Within r2SCAN, Y₃GeS₂ (C2/c) is found to have a density of states within about 0.4 eV of the Fermi energy of 0.262 states/eV per atom.